the reaction HCO* → CO* + H* on Mo(111) by harmonic transition-state theory on RPBE//rev-vdW-DF2 → log10 of the forward rate constant in s⁻¹ (200 °C) 12.7, log10 of the forward rate constant in s⁻¹ (300 °C) 12.8, log10 of the forward rate constant in s⁻¹ (400 °C) 12.8, log10 of the backward rate constant in s⁻¹ (300 °C, per site at unit coverages) 6.8
the reaction cyclo[C(C(C)(CH3))CCC(CH2)CHCH]* → cyclo[C(C(C)(CH3))CCC(CH)CHCH]* + H* on Ru(0001) by harmonic transition-state theory on rev-vdW-DF2 (remark: this method missed its lab check on barriers) → log10 of the forward rate constant in s⁻¹ (200 °C) 5.6, log10 of the forward rate constant in s⁻¹ (300 °C) 6.9, log10 of the forward rate constant in s⁻¹ (400 °C) 7.9, log10 of the backward rate constant in s⁻¹ (300 °C, per site at unit coverages) 9.0